* 4H-SiC (space group P63mc), As on Si's site next to O on C's site, 4H polytype, charge +1, on the C site with 4 Si at 1.88 to 1.90 Å and the Si site with 4 C at 1.88 to 1.89 Å, atom: C with 3 Si at 1.85 to 1.90 Å and 1 As at 1.97 Å, 2.0 Å from the defect: r2SCAN ΔSCF (remark: such values missed their lab check) core-level C 1s binding-energy shift (relative to the same site in the perfect crystal) 0.59 eV, core-level C 1s binding-energy shift (relative to the mean over C's sites in the perfect crystal) 0.56 eV, initial-state part of the C 1s shift (relative to the same site in the perfect crystal) 0.78 eV, final-state (screening) part of the C 1s shift (relative to the same site in the perfect crystal) -0.19 eV
* hydroxylated m-HfO2(-111) slab with 2.3 singly coordinated and 2.3 bridge-bonded OH groups per nm² of surface, C atom (in C12H27HfO3; bonded to 3 H and C; one of 9 alike) of the adsorbed product of the step O-H* + Hf(OtBu)4 → O-Hf(OtBu)3* + tBuOH, surface coverage 0.76 nm⁻²: HSE06 ΔSCF on r2SCAN+rVV10 geometries (remark: not checked against measurements; the product may have lower forms) core-level C 1s binding-energy shift (relative to C bonded to 3 H and C in gaseous Hf(OtBu)4) 0.18 eV